crystal; symmetry; case; method; remark; result
TlCuMnN2; P-4m2; -; DFT-LDA; doubtful; volume 14.6 Å³ per atom
LiLu4InS8; F-43m, cubic; -; PET-OMat-S (machine-learned potential); without LO-TO splitting; highest phonon wavenumber at q = 0 (without LO–TO splitting) 325 cm^-1
InAlPBi; Pm, monoclinic; -; DFT-LDA; -; "crystallographic density D_x 5.741 g/cm3; mean distance to the closest neighbouring atom 2.526 Å; cell parameter a 7.426 Å; length of lattice vector b 4.258 Å; c lattice constant 7.433 Å; lattice parameter β (conventional cell) 110.0 °"
ordered MoS0.5Se1.5; P3m1, trigonal; +1% biaxial strain in the (0001) plane; GFN1-xTB (tight binding); doubtful: it relaxed to a cell whose proportions differ from the given one's by over 8%; "strain energy per atom 1.817 meV/atom; direction-averaged in-plane stress σ_ip (positive for tension) 1.508 GPa"
Sr2PVO6; P4/mmm, tetragonal; -; DFT (PBEsol); -; "crystallographic density D_x 5.436 g/cm3; mean distance to the closest neighbouring atom 1.985 Å; cell parameter a 3.793 Å; c lattice constant 7.498 Å; mean distance d_avg of the 6 nearest atoms from the P site 1.825 Å"
ordered In0.5Ga0.5Te; -; two-dimensional crystal; DFT-LDA; doubtful; electron affinity (EA) 3.94 eV
Cu6Ir3Pt; P-6m2, hexagonal; at 2 GPa; PBE+D3(BJ)-ATM; -; DOS near E_F (about ±0.2 eV) 0.947 states/eV per atom
ZrPdTe4; P2/m; -; DFT (PBEsol); -; DOS near E_F (about ±0.2 eV) 0.563 states/eV per atom
Ti3C2Ge; P6_3/mmc, hexagonal; -; DFT-LDA; doubtful: the average over energy may be far from the value at the Fermi level itself, and can even change the other way; DOS near E_F (about ±0.4 eV) 0.314 states/eV per atom
InTe; Fm-3m, cubic; +1% biaxial strain in the (001) plane, other dimensions held; DFT-LDA; -; "DOS near E_F (about ±0.2 eV) 0.438 states/eV per atom; strain energy per atom 1.661 meV/atom; direction-averaged in-plane stress σ_ip (positive for tension) 1.208 GPa"
YCd3Si2; P6/mmm, hexagonal; -; PET-OMat-S (machine-learned potential); -; formation energy from the elements 0.11 eV atom⁻¹
ordered ZnS0.5Se0.5; P3m1, trigonal; +1% uniaxial strain along [0001]; DFT (PBEsol); -; "harmonic mean of the directional hole effective masses 0.331 m_e; strain energy per atom 0.655 meV/atom; longitudinal stress in uniaxial tension (+) or compression (−) 1.123 GPa"